Calculated properties

InCl2(H2O)-OIn(OH)2(H2O) dissolved in water, prior to attack on the bond marked by the dash | ωB97M-V/SMD//B3LYP-D4 | bond order (Wiberg) of the In–O linkage to the departing fragment 0.41 | IAO charge on the central In atom 1.39 e | IAO charge q(O) of the leaving atom -0.90 e | orbital energy of the HOMO -10.834 eV | lowest virtual orbital energy εL (possibly a diffuse state) -0.277 eV
cubic indium monophosphide (space group #216), interstitial lithium at a coherent (111) twin boundary, rotation-type twin boundary, +1 charge state, with respect to its preferred bulk site on the energetically favored side of the polar interface | r2SCAN (VASP) (remark: not checked against measurements; uncertain by about 0.005 eV from the potential step across the fault) | site energy at 6.5 Å from the fault center toward the anion face, next to 4 P 0.016 eV | site energy at 7.3 Å from the fault center toward the anion face, next to 4 In and 6 P 0.536 eV